Computed values

compound	symmetry	theory	remark	calculated band gap [eV]
Rb5HoO4	Pmmn, orthorhombic	HSE06	4f levels left out	3.1
Mg2GeSiN4	Pmn21	r2SCAN	-	3.1
DyYO2S	P3m1, trigonal	HSE06	4f levels left out	4.1
Cu4Zn3Al	R-3m, rhombohedral	r2SCAN	-	0.0
AgSe	Pa-3, cubic	r2SCAN	-	1.3
Nb2FeCo3Sb3	Imm2, orthorhombic	r2SCAN	-	0.2
RaGeO3	P212121, orthorhombic	DD-r2SCANH with spin-orbit coupling	-	6.8
Y2Sb2B3N3Te6	P3, trigonal	HSE06	-	0.7